Simulation summary

Task: estimate the rev-vdW-DF2 result for CCCCC* → CCC* + C2* on Al-terminated θ-CuAl2(001) (remark: this method missed its lab check; the surface itself rearranges).
Answer: activation energy from the adsorbed reactant 1.49 eV

Task: estimate the r²SCAN-D4//ωB97X-D3(BJ) result for SnBrI2⁻ formation by electron attachment to gas-phase SnBrI3 with loss of a neutral iodine atom (remark: not checked against measurements).
Answer: minimum energy thermochemically required for the reaction at 0 K -1.62 eV

Q: What does scalar-relativistic PBE0 give for the magnesium–yttrium neutral-atom pair in isolation (lowest state identified, atoms colliding head-on, vs. initial relative kinetic energy) (remark: not checked against measurements)?
A: The minimum approach distance at an energy of 1000 eV is 0.4953 Å and the minimum approach distance at an energy of 3000 eV is 0.3229 Å.

Task: estimate the HSE06 on r²SCAN geometries result for a Zn atom (bonded to 4 O; 3.06 Å from the defect) (the lower in coupling of 2 such) at an O vacancy holding one H (charge -1; as H on metal; the missing O was bonded to 2 Ga and 1 Zn; nearest metals Ga at 1.4 Å, Zn at 1.5 Å, Ga at 2.1 Å, Zn at 3.1 Å and Ga at 3.3 Å) in amorphous gallium-zinc oxide (2:1 Ga:Zn) (remark: such values missed their lab check; a learned potential made the glass; metals trap two of the electrons, and in HSE06 such forms are almost never as stable as charge +1).
Answer: nuclear quadrupole coupling constant C_Q of ⁶⁷Zn -17.7 MHz

Task: estimate the ωB97M-V/SMD//B3LYP-D4 with no outer waters result for [As(OH)3] (solvent: water) (trig. pyramidal, 2S + 1 = 1).
Answer: As partial atomic charge (IAO) 1.37 e, average IAO charge per hydroxide ligand -0.46 e and IAO partial charge of the most positively charged hydrogen atom 0.409 e

Q: What does transition-state theory on optB88-vdW//r²SCAN+rVV10 give for Mo(CO)6 adsorbed on a full inhibitor layer of benzenethiol (bound by PhSH + NH2* → C6H5S* + NH3; 3.4 per nm²) on non-crystalline Si3N4 with 4.3 surface NH2 and 4.3 surface NH per square nanometer (1.16 nm² surface unit cell, gas-phase pressure of 10 Pa) (remark: not checked against measurements; one patch of a glass that a learned potential made; the slab has a lower form; with estimated vibrations)?
A: The log10(θ) at adsorption-desorption equilibrium for the intact molecule, 250 °C, reactions ignored is -7.8.

Task: estimate the r²SCAN+rVV10 result for an α-In2Se3-type Ga2S3 monolayer (at -1% biaxial strain, uniform polarization reversal at fixed lattice, starting with the fourfold metal below and sixfold above, s is the path length over all atoms) (remark: not checked against measurements).
Answer: energy relative to the start at s = 0.34 Å 9.8 meV per 5-atom cell, energy relative to the start at s = 0.68 Å 32.9 meV per 5-atom cell, energy relative to the start at s = 1.02 Å 65.3 meV per 5-atom cell, energy relative to the start at s = 1.35 Å 93.3 meV per 5-atom cell, energy relative to the start at s = 1.67 Å 108.5 meV per 5-atom cell and energy relative to the start at s = 1.96 Å 110.1 meV per 5-atom cell

Task: estimate the PBEsol on HSE06 geometries result for an O vacancy (charge +2; 3.0 Å into the amorphous SiO2 from the interface at the Si face (0001) of 4H-SiC; nearest its centre are Si at 1.8 Å, O at 2.0 Å and O at 2.1 Å) in a stack of SiO2/4H-SiC structure (polar faces) after nitridation (remark: atoms' shifts narrowly missed their lab check; one small model of the interface).
Answer: defect-induced O 1s core-level binding-energy shift without final-state effects, for an individual atom 3.0 Å from the defect centre 1.08 eV, defect-induced Si 2p core-level binding-energy shift without final-state effects, for an individual atom 3.1 Å from the defect centre 1.02 eV, defect-induced O 1s core-level binding-energy shift without final-state effects, for an individual atom 3.1 Å from the defect centre 0.94 eV and defect-induced Si 2p core-level binding-energy shift without final-state effects, for an individual atom 3.2 Å from the defect centre 1.12 eV

Task: estimate the transition-state theory on rev-vdW-DF2//r²SCAN+rVV10 result for the reaction RuCp2 → Ru(C5H5)* + C5H5* (RuCp2 = bis(cyclopentadienyl)ruthenium) on amorphous Ta2O5 with 4.7×10¹⁴ OH/cm² (1.27 nm² surface unit cell, gas-phase pressure of 10 Pa) (remark: this method missed its lab check on sticking probabilities; one patch of a glass that a learned potential made; the product can fall back, so it assumes a further step that takes 1 s; the saddle may be that of another motion; the slab has a lower form; with estimated vibrations).
Answer: log10 of the net rate per site in s⁻¹ at 150 °C, ignoring competing reactions -27.9, log10 of the net rate per site in s⁻¹ at 250 °C, ignoring competing reactions -25.2, log10 of the net rate per site in s⁻¹ at 350 °C, ignoring competing reactions -23.4 and log10 of the net rate per site in s⁻¹ at 450 °C, ignoring competing reactions -22.0

Task: estimate the r2SCAN result for an O atom (bonded to 1 Ga and 3 Zn; 2.60 Å from the defect) at interstitial H (charge -1; as H on metal; nearest metals Ga at 1.6 Å, In at 2.2 Å, Zn at 2.5 Å, In at 3.4 Å and Ga at 3.5 Å) in non-crystalline In–Ga–Zn oxide with [In]:[Ga]:[Zn] = 1:1:4 (remark: not checked against measurements; a learned potential made the glass; usually not the lowest form at this charge; includes a lasting rearrangement of the glass; without the cell's charged background, about 0.2 eV higher per unit of positive charge; with the core hole its sign may differ).
Answer: ΔEB(O 1s, initial state) with respect to the pristine-film O average 0.69 eV and initial-state ΔBE(O 1s) vs. the same atom without the defect -0.12 eV

Task: estimate the a mean-field microkinetic model on RPBE//rev-vdW-DF2 (worse than guessing on published processes) result for thermal ALD of Ir on Ir(111) from Ir(C2H4)2(acac), then Si2H6 (doses: 10 Pa for 2 s then 100 Pa for 10 s, with 5 s purges, acac: acetylacetonate) (remark: this model missed its lab check; the model has no sink for the precursor's carbon, so any that stays limits growth; no growth of Ir, with solid Ir3Si4 favoured; that may be false, as this functional puts deposition too far uphill).
Answer: net Ir GPC at 100 °C 0.00 atoms/nm², net Ir GPC at 200 °C 0.00 atoms/nm², net Ir GPC at 300 °C 0.00 atoms/nm² and net Ir GPC at 400 °C 0.00 atoms/nm²

Task: estimate the PBE0-D3(BJ)//ωB97X-D3(BJ) result for the gas-phase dissociative ionization e⁻ + ZnCl(Me-amd) → Zn(Me-amd)⁺ + Cl + 2 e⁻ (Me-amd: N,N'-dimethylacetamidinato) (remark: not checked against measurements).
Answer: minimum energy thermochemically required for the reaction at 0 K 11.18 eV

Q: What does rev-vdW-DF2//PBE0-D3(BJ) give for the gas-phase reaction AlH2I → AlI + H2 (remark: not checked against measurements)?
A: The ΔrH(298 K) is 50.9 kJ mol⁻¹.

Q: What does HSE06 on r²SCAN+rVV10 geometries give for polar orthorhombic (Pca21) ZrO2 with Nb on 12.5% of the cation sites and compensating vacancies on 3.12% of the cation sites (stress-free, one quasi-random Zr27Nb4O64 cell, lowest unconstrained path found for polarization reversal in 32 formula units)?
A: The calculated VBM–CBM gap (at the transition state) is 4.67 eV.

Q: What does DD-RSH-CAM give for interstitial Mn in ZrO2 (Pca21) (remark: a lower state may be missing; this method missed its lab check on levels)?
A: The E_ZPL (electron capture, initial charge +3) is 3.59 eV, the lattice relaxation energy for electron capture by the +3 charge state is 1.61 eV, the mean phonon energy ħω for electron capture at q = +3 is 78 meV, the classical CC-diagram barrier to nonradiative electron trapping by a defect of charge +3 is 0.61 eV, the Eem (radiative e⁻ capture, initial charge +3) is 1.99 eV and the full width at half maximum of the emission band at room temperature for electron capture at charge +3 is 0.88 eV.

Q: What does HSE06 on r²SCAN geometries give for an O atom (neighbours Ga at 1.85 Å (which has 4 O), Zn at 2.00 Å (4 O), Zn at 2.08 Å (5 O), Zn at 2.28 Å (5 O); H at 2.00 Å; 2.0 Å from the defect) at interstitial H (charge 0; as H on metal; nearest metals Zn at 1.8 Å, Ga at 2.3 Å, Zn at 2.4 Å, Ga at 2.5 Å and Ga at 3.3 Å) in InGaZnO4 (amorphous, quench rate = 270 K/ps) (remark: a learned potential made the glass; the structure isn't a minimum in HSE06; this form is never the stable one in HSE06)?
A: The s-projected atomic spin population (PAW sphere) is 0.009 electrons and the p-projected spin density integrated over the atomic PAW sphere is 0.108 electrons.